r2SCAN with HSE06 band edges gives the RuAl/GaAs(001) interface (remark: this method failed a lab check: a barrier's change between two contacts on one III–V crystal; this method failed a lab check: a barrier's change between two nitrides or other such compounds on Si or Ge) a Schottky barrier to the conduction band of 0.83 eV and a Schottky barrier to the valence band of 0.40 eV.

r2SCAN+rVV10 with HSE06 band edges predicts that Co2AlSi2(11-20) on PbZrO3(100) (remark: this method failed a lab check: a barrier's change between two metals on one substrate) has a Schottky barrier to the conduction band of 1.76 eV and a Schottky barrier to the valence band of 1.78 eV.

r2SCAN with HSE06 band edges predicts that the Pt2Ga3/AlSb(001) interface (remark: this method failed its lab check) has a Schottky barrier to the conduction band of 1.02 eV and a Schottky barrier to the valence band of 0.55 eV.

r2SCAN+rVV10 with HSE06 band edges gives Ag3Sn(100) on LiO(0001) (remark: this method failed a lab check: a barrier's change between two metals on one substrate) a Schottky barrier to the conduction band of 3.22 eV and a Schottky barrier to the valence band of 1.14 eV.

HSE06 predicts that Bi substituting for Si at the MoSi2(110)/Si(001) interface (1.12 x 10^14 cm^-2) (remark: a nearly equal site gives another shift; an idealized interface; the same calculation in r2SCAN failed its lab check) has a Schottky barrier height for electrons of 0.75 eV and a hole barrier height of 0.40 eV.

r2SCAN+rVV10 with HSE06 band edges predicts that ZrTe3(001) on Nd2O2Se(01-11) (remark: this method failed a lab check: a barrier's change between two metals on one substrate; 4f levels left out) has a Schottky barrier to the conduction band of 2.82 eV and a Schottky barrier to the valence band of 0.16 eV.

r2SCAN+rVV10 with HSE06 band edges predicts that Zr2Ni(110) on RuP2(010) (remark: this method failed a lab check: a barrier's change between two metals on one substrate) has a Schottky barrier to the conduction band of -0.02 eV and a Schottky barrier to the valence band of 1.07 eV.

r2SCAN with HSE06 band edges predicts that the BeAu/Ge(001) interface (remark: this method failed its lab check) has a Schottky barrier to the conduction band of 0.70 eV and a Schottky barrier to the valence band of -0.05 eV.

r2SCAN with hybrid band edges gives a-Si0.6Y0.4O1.8 on a ML MoSe2 substrate (remark: a learned potential made the glass; this method failed its lab check) an E_c(Si0.6Y0.4O1.8) - E_c(MoSe2) of 2.46 eV and an E_v(MoSe2) - E_v(Si0.6Y0.4O1.8) of 3.351 eV.

r2SCAN+rVV10 with HSE06 band edges predicts that TiN(001) deposited on orthorhombic perovskite-structured SrHfO3(001) has a Schottky barrier to the conduction band of 1.31 eV.

r2SCAN with HSE06 band edges gives ReSi on Si(111), with segregated Ge (remark: this method failed its lab check) a Schottky barrier to the conduction band of 0.36 eV and a Schottky barrier to the valence band of 0.76 eV.

r2SCAN with HSE06 band edges gives Au2Bi on 4H-SiC(0001) (remark: this method failed its lab check) a Schottky barrier to the conduction band of 1.44 eV and a Schottky barrier to the valence band of 1.70 eV.

r2SCAN with HSE06 band edges predicts that the AuSn/InGaP2(001) interface (remark: this method failed its lab check) has a Schottky barrier to the conduction band of 0.71 eV and a Schottky barrier to the valence band of 1.03 eV.

r2SCAN with HSE06 band edges gives C49-TiSi2 on AlP(001) (remark: this method failed a lab check: a barrier's change between two contacts on one III–V crystal; this method failed a lab check: a barrier's change between two nitrides or other such compounds on Si or Ge) a Schottky barrier to the conduction band of 0.96 eV and a Schottky barrier to the valence band of 1.30 eV.

r2SCAN with hybrid band edges gives a-Be0.9Si0.1O1.1 on a ML WS2 substrate (remark: a learned potential made the glass; this method failed its lab check) an E_c(Be0.9Si0.1O1.1) - E_c(WS2) of 3.267 eV and an E_v(WS2) - E_v(Be0.9Si0.1O1.1) of 3.126 eV.

HSE06 gives Al in place of Si at the interface of C49-TiSi2(021) on Si(110) (1.19×10¹⁴ per cm²) (remark: an idealized interface; the same calculation in r2SCAN failed its lab check) a Schottky barrier height for electrons of 0.69 eV and a hole barrier height of 0.46 eV.

r2SCAN+rVV10 with HSE06 band edges predicts that Zn(0001) deposited on HfO2(−111) (baddeleyite type) has a Schottky barrier to the conduction band of 1.64 eV.

r2SCAN with HSE06 band edges gives the ErSi/Ge(001) interface (remark: 4f levels left out) a Schottky barrier to the conduction band of 0.40 eV and a Schottky barrier to the valence band of 0.25 eV.

r2SCAN with hybrid band edges gives a-La0.7Ca0.3O1.35 on a GaN substrate (remark: a learned potential made the glass; this method failed a lab check: barrier for electrons) an E_c(La0.7Ca0.3O1.35) - E_c(GaN) of 1.498 eV.

r2SCAN with HSE06 band edges predicts that WSi2 on AlSb(110) (remark: this method failed a lab check: a barrier's change between two contacts on one III–V crystal; this method failed a lab check: a barrier's change between two nitrides or other such compounds on Si or Ge) has a Schottky barrier to the conduction band of 0.81 eV and a Schottky barrier to the valence band of 0.76 eV.

r2SCAN+rVV10 with HSE06 band edges predicts that Th(100) on cubic C(100) (remark: this method failed a lab check: a barrier's change between two metals on one substrate) has a Schottky barrier to the conduction band of 4.14 eV and a Schottky barrier to the valence band of 1.17 eV.

r2SCAN+rVV10 with HSE06 band edges gives ML ZrNCl contacted by NiSi2(111) (remark: this method failed a lab check: a barrier's change between two contacts, against spectra) a Schottky barrier to the conduction band of 0.257 eV and a Schottky barrier to the valence band of 2.624 eV.

r2SCAN with HSE06 band edges gives the TaPd2/GaN(000-1) interface (remark: this method failed its lab check) a Schottky barrier to the conduction band of 1.11 eV and a Schottky barrier to the valence band of 2.05 eV.

r2SCAN with HSE06 band edges gives the TiSi/N-terminated diamond(111) interface (remark: this method failed its lab check) a Schottky barrier to the conduction band of 1.76 eV and a Schottky barrier to the valence band of 3.54 eV.

r2SCAN+rVV10 with HSE06 band edges gives VB(111) on Ca2SiO4(100) (remark: this method failed a lab check: a barrier's change between two metals on one substrate) a Schottky barrier to the conduction band of 2.44 eV and a Schottky barrier to the valence band of 3.49 eV.

r2SCAN+rVV10 with HSE06 band edges gives ML ZrSe3 contacted by MoSi2(110) (remark: the sheet didn't stay whole; this method failed a lab check: a barrier's change between two contacts, against spectra) a Schottky barrier to the conduction band of 0.241 eV and a Schottky barrier to the valence band of 0.983 eV.

r2SCAN+rVV10 with HSE06 band edges gives Sn(100) on ZnTe(110) (remark: this method failed a lab check: a barrier's change between two metals on one substrate) a Schottky barrier to the conduction band of 1.33 eV and a Schottky barrier to the valence band of 0.70 eV.

r2SCAN with HSE06 band edges predicts that the Yb/InAs(001) interface (remark: this method failed a lab check: a barrier's change between two contacts on one III–V crystal; this method failed a lab check: a barrier's change between two nitrides or other such compounds on Si or Ge) has a Schottky barrier to the conduction band of -0.86 eV and a Schottky barrier to the valence band of 1.11 eV.

r2SCAN with HSE06 band edges gives Er on AlP(001) (remark: this method failed a lab check: a barrier's change between two contacts on one III–V crystal; this method failed a lab check: a barrier's change between two nitrides or other such compounds on Si or Ge; 4f levels left out) a Schottky barrier to the conduction band of 0.15 eV and a Schottky barrier to the valence band of 2.11 eV.

r2SCAN+rVV10 with HSE06 band edges gives Pm-3m ScAl3(110) on P-4m2 AlInP2(100) [zincblende (110)] (remark: this method failed a lab check: a barrier's change between two metals on one substrate) a Schottky barrier to the conduction band of 1.12 eV and a Schottky barrier to the valence band of 1.06 eV.

r2SCAN with HSE06 band edges predicts that the Ta2Si/Si(001) interface, with segregated B (remark: this method failed its lab check) has a Schottky barrier to the conduction band of 0.36 eV and a Schottky barrier to the valence band of 0.76 eV.

r2SCAN with HSE06 band edges predicts that YSe on α-Ga2O3(0001) (remark: this method failed its lab check) has a Schottky barrier to the conduction band of 1.91 eV and a Schottky barrier to the valence band of 2.71 eV.